Computed values

When a surface Ga atom (bonded to 4 O, and to N of the adsorbate; 0.9 Å below the adsorbate-free surface's top heavy atom; one of 2 alike) beside intact adsorbed Sn(NMe2)4 on amorphous InGaZnO4 with 6.9 OH per nm² (coverage 0.86 per nm²) is calculated with PBEsol ΔSCF on r2SCAN+rVV10 geometries (remark: its lab check passed, but had no case like this; one small patch, and a learned potential made the glass; the surface is metastable, as it has a lower form; its calibration, in a metal, may not carry over; at best metastable, as a reacted form is lower), the Ga 2p3/2 binding energy (referenced to the vacuum level of the adsorbate-free surface, calibrated to one measured line) is 1121.81 eV.
We ran r2SCAN ΔSCF on r2SCAN+rVV10 geometries on a surface Ga atom (bonded to 3 As, and to Cl of the adsorbate; 0.2 Å below the adsorbate-free surface's top heavy atom) beside reacted SiCl4 (split into Cl3Si (on As) and Cl (on Ga)) on pristine GaAs (110) facet (coverage 0.74 per nm²) (remark: its lab check passed, but had no case like this; its calibration, in a metal, may not carry over; other products may be lower) and found that its Ga 2p3/2 binding energy (referenced to the vacuum level of the adsorbate-free surface, calibrated to one measured line) is 1122.00 eV.
When a surface Ga atom (bonded to 3 O, and to O of the adsorbate; 0.1 Å below the adsorbate-free surface's top heavy atom; Ga-O 1.81 to 1.87 Å, Ga-adsorbate O 1.87 Å) beside reacted acetic acid (split into C2H3O2 (on Ga) and H (on O)) on bare β-Ga2O3(010) (coverage 0.73 per nm²) is calculated with r2SCAN ΔSCF on r2SCAN+rVV10 geometries (remark: its lab check passed, but had no case like this; the surface is metastable, as it has a lower form; its calibration, in a metal, may not carry over; other products may be lower), the Ga 2p3/2 binding energy (referenced to the vacuum level of the adsorbate-free surface, calibrated to one measured line) is 1123.86 eV.
When a Ga atom (in CH3Ga; bonded to C, and to 3 O of the surface) of reacted GaMe3 (split into CH3Ga (on O) and 2 × CH3 (on Al)) on clean α-Al2O3(0001) (coverage 0.73 per nm²) is calculated with r2SCAN ΔSCF on r2SCAN+rVV10 geometries (remark: its lab check passed, but had no case like this; its calibration, in a metal, may not carry over; other products may be lower), the Ga 2p3/2 binding energy (referenced to the vacuum level of the adsorbate-free surface, calibrated to one measured line) is 1122.92 eV.
We ran HSE06 ΔSCF on r2SCAN+rVV10 geometries on a surface Ga atom (bonded to 3 N, and to S of the adsorbate; 0.1 Å above the adsorbate-free surface's top heavy atom) beside reacted H2S (split into SH (on Ga) and H (on N)) on pristine GaN (10-10) facet (coverage 1.01 per nm²) (remark: its lab check passed, but had no case like this; its calibration, in a metal, may not carry over; other products may be lower) and found that its Ga 2p3/2 binding energy (referenced to the vacuum level of the adsorbate-free surface, calibrated to one measured line) is 1121.95 eV.
When a Ga atom (bonded to 3 Cl, and to O of the surface) of intact adsorbed GaCl3 on (101)-oriented α-cristobalite SiO2 with a single-silanol surface concentration of 4.9 × 10¹⁴ cm⁻² (coverage 0.61 per nm²) is calculated with PBEsol ΔSCF on r2SCAN+rVV10 geometries (remark: its lab check passed, but had no case like this; its calibration, in a metal, may not carry over), the Ga 2p3/2 binding energy (referenced to the vacuum level of the adsorbate-free surface, calibrated to one measured line) is 1124.34 eV.
We ran PBEsol ΔSCF on r2SCAN+rVV10 geometries on a Ga atom (in C2H6Ga; bonded to 2 C, and to Si of the surface) of the adsorbed product of the step Si-H* + GaMe3 → Si-GaMe2* + CH4 on Si(100)-(2×1) with the dangling bond of every dimer atom saturated by one H (coverage 0.85 per nm²) (remark: its lab check passed, but had no case like this; its calibration, in a metal, may not carry over; the product may have lower forms) and found that its Ga 2p3/2 binding energy (referenced to the vacuum level of the adsorbate-free surface, calibrated to one measured line) is 1121.68 eV.
We ran r2SCAN ΔSCF on r2SCAN+rVV10 geometries on a Ga atom (bonded to 3 Cl, and to 3 Ru of the surface) of intact adsorbed GaCl3 on clean Ru(0001) surface (coverage 0.99 per nm²) (remark: its lab check passed, but had no case like this; its calibration, in a metal, may not carry over; at best metastable, as a reacted form is lower) and found that its Ga 2p3/2 core-level binding energy (CLBE, Fermi-level reference, aligned to one measured peak) is 1117.42 eV.
We ran PBEsol ΔSCF on r2SCAN+rVV10 geometries on a Ga atom (bonded to 3 C, and to O of the surface) of intact adsorbed GaEt3 on bare m-HfO2(-111) surface (coverage 0.76 per nm²) (remark: its lab check passed, but had no case like this; its calibration, in a metal, may not carry over) and found that its Ga 2p3/2 binding energy (referenced to the vacuum level of the adsorbate-free surface, calibrated to one measured line) is 1120.99 eV.